Calculated properties

When the reaction Mo(CH2CHCH2)2* + O* → Mo(CH2CHCH2)* + CH2CH(CH2)O* on the Mo(110) surface is calculated with harmonic transition-state theory on RPBE//rev-vdW-DF2 (remark: only an estimate, as no saddle converged), the 200 °C forward rate constant per site at unit coverages, log10(k/s⁻¹) is -15.4, the 300 °C forward rate constant per site at unit coverages, log10(k/s⁻¹) is -10.5, the 400 °C forward rate constant per site at unit coverages, log10(k/s⁻¹) is -7.0 and the log10 of the reverse rate coefficient in s⁻¹ per surface site at 300 °C, for unit coverages of the reacting species is 8.8.
When the adsorbate reaction NH* + O* ⟶ OH* + N* on the (111) surface of rhodium is calculated with harmonic transition-state theory on r2SCAN+rVV10//rev-vdW-DF2 (remark: the same calculation in rev-vdW-DF2 missed its lab check on barriers; the slab's lower magnetic state isn't used), the 200 °C forward rate constant per site at unit coverages, log10(k/s⁻¹) is -2.8, the 300 °C forward rate constant per site at unit coverages, log10(k/s⁻¹) is 0.1, the 400 °C forward rate constant per site at unit coverages, log10(k/s⁻¹) is 2.0 and the log10 of the reverse rate coefficient in s⁻¹ per surface site at 300 °C, for unit coverages of the reacting species is 1.8.
We ran harmonic transition-state theory on r2SCAN+rVV10//rev-vdW-DF2 on the transfer of (CH3)3CNH from adsorbed Ta((CH3)3CNH)(NH3) onto the N-terminated ε-TaN(10-11) surface to leave adsorbed Ta(NH3) (remark: the same calculation in rev-vdW-DF2 missed its lab check on barriers) and found that its log10 of the forward rate constant in s⁻¹ at 200 °C is 2.7, its log10 of the forward rate constant in s⁻¹ at 300 °C is 4.5, its log10 of the forward rate constant in s⁻¹ at 400 °C is 5.8 and its log10 of the reverse rate coefficient in s⁻¹ per surface site at 300 °C, for unit coverages of the reacting species is 4.9.
We ran harmonic transition-state theory on rev-vdW-DF2 on the reaction CHCCH* → CHC* + CH* on Ir(111) (remark: this method missed its lab check on barriers) and found that its log10 of the forward rate constant in s⁻¹ at 200 °C is 0.4, its log10 of the forward rate constant in s⁻¹ at 300 °C is 2.6, its log10 of the forward rate constant in s⁻¹ at 400 °C is 4.2 and its log10 of the reverse rate coefficient in s⁻¹ per surface site at 300 °C, for unit coverages of the reacting species is 1.0.
When the elementary step SiCl4* + * → SiCl3* + Cl* on tetragonal WSi2(112) with Si termination is calculated with harmonic transition-state theory on r2SCAN+rVV10//rev-vdW-DF2 (remark: the same calculation in rev-vdW-DF2 missed its lab check on barriers; the saddle is mainly another motion than the bond's breaking), the log10 of the forward rate constant in s⁻¹ at 200 °C is 6.5, the log10 of the forward rate constant in s⁻¹ at 300 °C is 7.5, the log10 of the forward rate constant in s⁻¹ at 400 °C is 8.2, the log10 of the reverse rate coefficient in s⁻¹ per surface site at 300 °C, for unit coverages of the reacting species is -6.9 and the log10 of the reactive uptake coefficient per gas-surface collision at T = 300 °C is -4.9.
We ran harmonic transition-state theory on r2SCAN+rVV10//rev-vdW-DF2 on the reaction CH3C(C)C(CH2)CH3* + O* → CH3C(CH2)C(C)CH2* + OH* on the Ru(10-15) surface (remark: the same calculation in rev-vdW-DF2 missed its lab check on barriers) and found that its 200 °C forward rate constant per site at unit coverages, log10(k/s⁻¹) is -2.0, its 300 °C forward rate constant per site at unit coverages, log10(k/s⁻¹) is 0.6, its 400 °C forward rate constant per site at unit coverages, log10(k/s⁻¹) is 2.4 and its log10 of the reverse rate coefficient in s⁻¹ per surface site at 300 °C, for unit coverages of the reacting species is 0.3.
We ran harmonic transition-state theory on RPBE//rev-vdW-DF2 on cleavage of hydrogen from surface-bound SiH3, with SiH2 and H both staying adsorbed, on C54-TiSi2(111) terminated by silicon and found that its log10 of the forward rate constant in s⁻¹ at 200 °C is 11.4, its log10 of the forward rate constant in s⁻¹ at 300 °C is 11.7, its log10 of the forward rate constant in s⁻¹ at 400 °C is 11.9 and its log10 of the reverse rate coefficient in s⁻¹ per surface site at 300 °C, for unit coverages of the reacting species is 10.4.
When the dissociation of adsorbed Mo(NH)I2 into adsorbed MoNI2 and H on Mo/N-terminated β-Mo2N(001) is calculated with harmonic transition-state theory on r2SCAN+rVV10//rev-vdW-DF2 (remark: the same calculation in rev-vdW-DF2 missed its lab check on barriers; the program warned about an electronic state), the log10 of the forward rate constant in s⁻¹ at 200 °C is 1.2, the log10 of the forward rate constant in s⁻¹ at 300 °C is 3.3 and the log10 of the forward rate constant in s⁻¹ at 400 °C is 4.8.
When the reaction cyclo[CH(Si)CHCHCHCH]* → (Cp)* + Si* on Si-terminated CoSi2(111) is calculated with harmonic transition-state theory on rev-vdW-DF2 (remark: this method missed its lab check on barriers), the log10 of the forward rate constant in s⁻¹ at 200 °C is 6.6, the log10 of the forward rate constant in s⁻¹ at 300 °C is 7.6, the log10 of the forward rate constant in s⁻¹ at 400 °C is 8.4 and the log10 of the reverse rate coefficient in s⁻¹ per surface site at 300 °C, for unit coverages of the reacting species is 9.6.
We ran harmonic transition-state theory on r2SCAN+rVV10//rev-vdW-DF2 on the elementary step CHNH* + * → HCN* + H* on Cu(111) (remark: the same calculation in rev-vdW-DF2 missed its lab check on barriers) and found that its log10 of the forward rate constant in s⁻¹ at 200 °C is 0.5, its log10 of the forward rate constant in s⁻¹ at 300 °C is 2.9, its log10 of the forward rate constant in s⁻¹ at 400 °C is 4.5 and its log10 of the reverse rate coefficient in s⁻¹ per surface site at 300 °C, for unit coverages of the reacting species is 3.5.
When AlH2I* dissociation to AlH2* + I* on the CoAl(110) surface exposing both Al and Co is calculated with harmonic transition-state theory on r2SCAN+rVV10//rev-vdW-DF2 (remark: the same calculation in rev-vdW-DF2 missed its lab check on barriers; the saddle is mainly another motion than the bond's breaking; the slab's lower magnetic state isn't used), the log10 of the forward rate constant in s⁻¹ at 200 °C is 0.6, the log10 of the forward rate constant in s⁻¹ at 300 °C is 2.5, the log10 of the forward rate constant in s⁻¹ at 400 °C is 3.9, the log10 of the reverse rate coefficient in s⁻¹ per surface site at 300 °C, for unit coverages of the reacting species is 1.6 and the log10 of the reactive uptake coefficient per gas-surface collision at T = 300 °C is 0.0.
When the reaction NH3* + I* → NH2* + HI* on Si-terminated ZrSi2(021) (axes c < a < b) is calculated with harmonic transition-state theory on RPBE//rev-vdW-DF2, the 200 °C forward rate constant per site at unit coverages, log10(k/s⁻¹) is -1.5, the 300 °C forward rate constant per site at unit coverages, log10(k/s⁻¹) is 0.9, the 400 °C forward rate constant per site at unit coverages, log10(k/s⁻¹) is 2.7 and the log10 of the reverse rate coefficient in s⁻¹ per surface site at 300 °C, for unit coverages of the reacting species is 7.7.
We ran harmonic transition-state theory on r2SCAN+rVV10//rev-vdW-DF2 on the reaction Ir(EtCp)* + H* → Ir* + EtCpH* on Si-terminated IrSi(011) (axes b < a < c) (EtCpH: 1-ethylcyclopentadiene) (remark: the same calculation in rev-vdW-DF2 missed its lab check on barriers; the saddle is only one stage's, and another may be higher; a much lower path may exist; DFT didn't follow the whole path) and found that its 200 °C forward rate constant per site at unit coverages, log10(k/s⁻¹) is -16.9, its 300 °C forward rate constant per site at unit coverages, log10(k/s⁻¹) is -11.8, its 400 °C forward rate constant per site at unit coverages, log10(k/s⁻¹) is -8.2 and its log10 of the reverse rate coefficient in s⁻¹ per surface site at 300 °C, for unit coverages of the reacting species is 2.6.
We ran harmonic transition-state theory on RPBE//rev-vdW-DF2 on decomposition of adsorbed CHNH to adsorbed CH and adsorbed NH on Al-terminated θ-CuAl2(001) and found that its log10 of the forward rate constant in s⁻¹ at 200 °C is 2.6, its log10 of the forward rate constant in s⁻¹ at 300 °C is 4.5, its log10 of the forward rate constant in s⁻¹ at 400 °C is 5.7 and its log10 of the reverse rate coefficient in s⁻¹ per surface site at 300 °C, for unit coverages of the reacting species is -8.0.
We ran harmonic transition-state theory on rev-vdW-DF2 on cleavage of adsorbed cyclo[CH(SiH3)CHCHCHCH] into adsorbed cyclopentadienyl and adsorbed SiH3 on the Si-terminated NiSi2(111) surface (remark: this method missed its lab check on barriers) and found that its log10 of the forward rate constant in s⁻¹ at 200 °C is -0.8, its log10 of the forward rate constant in s⁻¹ at 300 °C is 1.7, its log10 of the forward rate constant in s⁻¹ at 400 °C is 3.5, its log10 of the reverse rate coefficient in s⁻¹ per surface site at 300 °C, for unit coverages of the reacting species is -1.5 and its log10 of the reactive uptake coefficient per gas-surface collision at T = 300 °C is -5.5.
We ran harmonic transition-state theory on RPBE//rev-vdW-DF2 on HF* dissociation to F* and H* on the Co/Si-terminated CoSi(100) surface and found that its log10 of the forward rate constant in s⁻¹ at 200 °C is 7.0, its log10 of the forward rate constant in s⁻¹ at 300 °C is 7.8, its log10 of the forward rate constant in s⁻¹ at 400 °C is 8.4, its log10 of the reverse rate coefficient in s⁻¹ per surface site at 300 °C, for unit coverages of the reacting species is -0.2 and its log10 of the reactive uptake coefficient per gas-surface collision at T = 300 °C is -6.2.
We ran harmonic transition-state theory on rev-vdW-DF2 on IrCl_ad → Ir_ad + Cl_ad on IrAl (110) (Al/Ir termination) (remark: this method missed its lab check on barriers) and found that its log10 of the forward rate constant in s⁻¹ at 200 °C is 5.7, its log10 of the forward rate constant in s⁻¹ at 300 °C is 6.9, its log10 of the forward rate constant in s⁻¹ at 400 °C is 7.7 and its log10 of the reverse rate coefficient in s⁻¹ per surface site at 300 °C, for unit coverages of the reacting species is 11.6.
When dissociation of adsorbed Al(CH3)ClF into Al(CH3)F* and Cl* on Al-terminated RuAl(100) is calculated with harmonic transition-state theory on optB88-vdW//rev-vdW-DF2 (remark: the same calculation in rev-vdW-DF2 missed its lab check on barriers), the log10 of the forward rate constant in s⁻¹ at 200 °C is 7.2, the log10 of the forward rate constant in s⁻¹ at 300 °C is 8.2, the log10 of the forward rate constant in s⁻¹ at 400 °C is 9.0, the log10 of the reverse rate coefficient in s⁻¹ per surface site at 300 °C, for unit coverages of the reacting species is 11.7 and the log10 of the reactive uptake coefficient per gas-surface collision at T = 300 °C is 0.0.
When the reaction SiH3SiH2* → SiH3* + SiH2* on Si-terminated MnP-type RhSi(011) (axes b < a < c) is calculated with harmonic transition-state theory on optB88-vdW//rev-vdW-DF2 (remark: the same calculation in rev-vdW-DF2 missed its lab check on barriers; an adsorbate has partly split; the saddle has no imaginary mode on a rigid slab; the saddle is mainly another motion than the bond's breaking), the log10 of the forward rate constant in s⁻¹ at 200 °C is 8.1, the log10 of the forward rate constant in s⁻¹ at 300 °C is 9.0 and the log10 of the forward rate constant in s⁻¹ at 400 °C is 9.5.